Calculated properties

r²SCAN with HSE06 band edges run on CsNO2 (space group P3_121), substitutional calcium on the cesium site (CaCs), host decomposition products as atomic reservoirs finished: formation energy with Fermi level in mid gap = 2.42 eV
r²SCAN+rVV10 with HSE06 band edges run on WSeS (space group P-6m2), N on Se's site, in the growth that favours it most finished: formation energy with Fermi level in mid gap = 1.17 eV
r²SCAN with HSE06 band edges run on Cu2MgSnSe4 (space group I-4), Al on Mg's site, in the growth that favours it most finished: formation energy with Fermi level in mid gap = 0.11 eV
r²SCAN with HSE06 band edges run on BaTe4O9 (space group C2/c), substitutional nitrogen on the oxygen site (NO), 8f (0.01, 0.5, 0.06), growth conditions giving the lowest defect formation energy (remark: further charges may be stable) finished: formation energy with Fermi level in mid gap = 2.59 eV
r²SCAN with HSE06 band edges run on 4H-SiC, substitutional oxygen on the carbon site (OC), growth environment in which the defect forms most readily, lattice site 2b (1/3, 2/3, 0.44) (remark: further charges may be stable) finished: formation energy with Fermi level in mid gap = 2.56 eV
r²SCAN with HSE06 band edges run on Rb4Mg3H10 (space group Cmce), rubidium vacancy (VRb), 8f site at (0, 0.24, 0.1), in equilibrium with the host's decomposition products finished: formation energy with Fermi level in mid gap = 1.94 eV
r²SCAN+rVV10 with HSE06 band edges run on In2GeSe (space group I-42d), antisite germanium on the indium sublattice (GeIn), optimal growth conditions for forming the defect finished: formation energy with Fermi level in mid gap = 0.63 eV
r²SCAN+rVV10 with HSE06 band edges run on Sn2O3 (space group R-3), F on O's site, in the growth that favours it most (remark: further charges may be stable) finished: formation energy with Fermi level in mid gap = 1.03 eV